{"formula": "orthorhombic ScCrO2(OH)2", "sg": "Fdd2", "xc": "HSE06", "calculated VBM–CBM gap [eV]": 4.7}
{"formula": "tetragonal CsAuC2", "sg": "P4/mmm", "xc": "HSE06", "enthalpy of formation [eV/atom]": 0.2}
{"formula": "BiCrTeO6", "sg": "P-31c", "xc": "r2SCAN+U", "maximum on-site magnetic moment [μB]": 2.42, "Js [T]": 0.00, "FM stabilisation energy against the most favourable competing order [meV per magnetic atom]": -6}
{"formula": "monoclinic K2Co(CO3)2", "sg": "C2/m", "xc": "PBEsol", "net spin moment [μB per atom]": 0.0}
{"formula": "orthorhombic HfTa4B4C", "sg": "Immm", "xc": "PBE", "enthalpy of formation [eV/atom]": -0.8}
{"formula": "tetragonal URh2GaGe", "sg": "P4/nmm", "xc": "r2SCAN", "V/N [Å³ per atom]": 18}
{"formula": "tetragonal LaMnSbO", "sg": "P4/nmm", "xc": "PBE", "density ρ [g cm⁻³]": 6.46, "E_compound − E_competing phases [meV/atom]": -14, "E_coh [eV/atom]": 5.19}
{"formula": "monoclinic Na2MnGeO4", "sg": "Pc", "xc": "r2SCAN+rVV10", "density ρ [g cm⁻³]": 3.62, "E_compound − E_competing phases [meV/atom]": 12, "E_coh [eV/atom]": 4.62}
{"formula": "hexagonal YNi2ZnAl6", "sg": "P6/mmm", "xc": "r2SCAN", "V/N [Å³ per atom]": 16}
{"formula": "orthorhombic BiIrS", "sg": "Pca21", "xc": "HSE06", "calculated direct gap Eg^dir [eV]": 1.59}
{"formula": "antiperovskite Sc3InC", "sg": "Pm-3m", "xc": "r2SCAN+rVV10", "V/N [Å³ per atom]": 19}
{"formula": "monoclinic K8Ni2W3O16", "sg": "C2", "xc": "r2SCAN+U", "remark": "the magnetic order is undecided", "net spin moment [μB per atom]": 0.1}
{"formula": "LiBaInAs2", "sg": "I-4m2", "xc": "r2SCAN+rVV10", "V/N [Å³ per atom]": 25}
{"formula": "hexagonal NaBaPt4Ga2", "sg": "P-6m2", "xc": "r2SCAN", "net spin moment [μB per atom]": 0.0}
{"formula": "tetragonal PbCuO2", "sg": "P4/nmm", "xc": "r2SCAN+rVV10", "modulus of elasticity in shear [GPa]": 45, "Young's modulus of elasticity [GPa]": 109}
{"formula": "monoclinic CaBeSiO4", "sg": "Cc", "xc": "HSE06", "calculated VBM–CBM gap [eV]": 7.0}
{"formula": "tetragonal Rb4Li2Gd3H11", "sg": "I4mm", "xc": "PBE", "maximum on-site magnetic moment [μB]": 6.82, "Js [T]": 0.00, "magnitude of the spin polarisation P at the Fermi energy [%]": 0.0, "FM stabilisation energy against the most favourable competing order [meV per magnetic atom]": -6}
{"formula": "orthorhombic Cs3Mg2ZnBi3", "sg": "Pmmn", "xc": "HSE06", "calculated direct gap Eg^dir [eV]": 0.71}
{"formula": "monoclinic Cs3Li2In3Br12", "sg": "Pm", "xc": "r2SCAN", "net spin moment [μB per atom]": 0.0}
{"formula": "trigonal MoCrReB6", "sg": "P3m1", "case": "spin-paired calculation", "xc": "r2SCAN", "calculated VBM–CBM gap [eV]": 0.0}
{"formula": "orthorhombic GdLuSc2Al4", "sg": "Pmmm", "xc": "r2SCAN", "density ρ [g cm⁻³]": 5.27, "E_compound − E_competing phases [meV/atom]": 33, "E_coh [eV/atom]": 4.28, "density of states at the Fermi level [per eV per atom]": 0.36}
{"formula": "monoclinic Na3Cu2SiP3", "sg": "C2/m", "xc": "r2SCAN+rVV10", "enthalpy of formation [eV/atom]": -0.4}
{"formula": "tetragonal silver ferrite", "sg": "I-4m2", "xc": "r2SCAN+U", "net spin moment [μB per atom]": 0.0}
{"formula": "Y2Mo2Co15", "sg": "R-3m", "xc": "r2SCAN", "V/N [Å³ per atom]": 13}
{"formula": "SrGa2Se4", "sg": "I422", "xc": "DD-r2SCANH with spin-orbit coupling", "calculated VBM–CBM gap [eV]": 3.1}
{"formula": "rhombohedral cesium hexafluorozirconate", "sg": "R-3m", "xc": "r2SCAN", "density ρ [g cm⁻³]": 4.20, "E_compound − E_competing phases [meV/atom]": 15, "E_coh [eV/atom]": 5.05}
{"formula": "hexagonal GdMg6Pt3", "sg": "P63/m", "xc": "r2SCAN", "density ρ [g cm⁻³]": 7.26, "E_compound − E_competing phases [meV/atom]": 26, "E_coh [eV/atom]": 3.87, "density of states at the Fermi level [per eV per atom]": 0.33}
{"formula": "zinc-blende CdS", "sg": "F-43m", "case": "start: r²SCAN", "xc": "GW (G₀W₀@r2SCAN)", "calculated VBM–CBM gap [eV]": 2.4, "measured": "band gap 2.41 eV (cubic)"}
{"formula": "tetragonal KCaP", "sg": "P4/nmm", "xc": "HSE06", "calculated VBM–CBM gap [eV]": 2.4}
{"formula": "triclinic Ge3Sb2As2Te3", "sg": "P1", "xc": "vdW-DF3-opt2", "V/N [Å³ per atom]": 27}
{"formula": "rhombohedral Ti2Ni9Si", "sg": "R-3m", "xc": "r2SCAN", "V/N [Å³ per atom]": 11}
{"formula": "monoclinic KCu4MgV3O13", "sg": "P21/m", "xc": "r2SCAN", "density ρ [g cm⁻³]": 4.28, "E_compound − E_competing phases [meV/atom]": 12, "E_coh [eV/atom]": 5.09}